Task: estimate the ωB97M-V/SMD//B3LYP-D4 result for aqueous Si-N bond scission in Si(NH₂)F₂-N(SiH₃)₂ (a cluster representing silicon nitride) by H₃PO₄ in the presence of H₃O⁺ (associative route in 1 M pre-associated etchant with 3 extra explicit solvent waters) (remark: this method missed its lab check).
Answer: electronic energy of the fourth transition state (hydrogen transfer) relative to the isolated reactants -140.0 kJ mol⁻¹, electronic energy of INT4 (adduct) relative to the separated reactants -141.1 kJ mol⁻¹, electronic energy change from the separated reactants to the fifth transition state (silicon–nitrogen bond cleavage) -104.6 kJ mol⁻¹ and electronic energy of the exit-channel complex relative to the separated-reactant asymptote -139.2 kJ mol⁻¹

Task: estimate the ωB97M-V/SMD//B3LYP-D4 result for Si nitride Si-N scission by H₃PO₄ (Si(NH₂)₂(OH)-NHSiH₃ cluster, aqueous phase) (4 additional explicit water molecules, 1 M etchant, associative mechanism) (remark: this method missed its lab check).
Answer: electronic energy of the fourth transition state (hydrogen transfer) relative to the isolated reactants -117.6 kJ mol⁻¹, electronic energy of INT4 (adduct) relative to the separated reactants -124.6 kJ mol⁻¹, electronic energy of the fifth transition state relative to the separated reactants (2 H transfers) -105.5 kJ/mol, electronic energy of adduct intermediate I5 measured from the separated-reactant limit -172.7 kJ mol⁻¹, ΔEel of the sixth saddle point vs. separated reactants, Si-N breaks -137.8 kJ mol⁻¹ and electronic energy of the exit-channel complex relative to the separated-reactant asymptote -176.5 kJ mol⁻¹

Task: estimate the ωB97M-V/SMD//B3LYP-D4 result for the aqueous oxidation of the Si-H bond of SiF₃-H by H₂O₂ with F⁻ (3 extra waters included explicitly, relative to the preassociated etchant at 1 M, multistep oxidation path) (remark: this method missed its lab check).
Answer: electronic energy of the fourth transition state relative to the separated reactants (Si-F forms and H transfer) -34.7 kJ/mol, electronic energy of INT4 (adduct) relative to the separated reactants -55.3 kJ mol⁻¹, electronic energy of the fifth transition state relative to the separated reactants (H-O forms, Si-H breaks and O-O breaks) -16.1 kJ/mol and electronic energy of the exit-channel complex relative to the separated-reactant asymptote -544.7 kJ mol⁻¹

Task: estimate the ωB97M-V/SMD//B3LYP-D4 result for aqueous-phase HF₂⁻ attack cleaving the Ge–N linkage of the GeF₃-NH₂ cluster representing an oxidized germanium nitride surface (3 additional explicit water molecules, 1 M etchant, associative mechanism) (remark: this method missed its lab check).
Answer: electronic energy of the fourth transition state relative to the separated reactants (Ge-F forms and H transfer) -109.0 kJ/mol, electronic energy of INT4 (adduct) relative to the separated reactants -176.9 kJ mol⁻¹, electronic energy change from the separated reactants to the fifth transition state (germanium–nitrogen bond cleavage) -92.9 kJ mol⁻¹ and electronic energy of the exit-channel complex relative to the separated-reactant asymptote -202.8 kJ mol⁻¹